| crystal | space group | system | theory | result |
|---|---|---|---|---|
| InPbTe | C2/m | - | optPBE-vdW | calculated band gap 0.00 eV |
| Ba2AlTaO6 | #225 | - | LDA | electron effective mass 0.78 m0 |
| CrN2 | #187 | - | MS2 | V/N 7.8 Å³/atom |
| ordered Cd0.5Zn0.5Se0.5Te0.5 | #156 | biaxially strained by -3% in the (0001) plane | Stillinger-Weber (force field) | V/N 26.9 Å³/atom |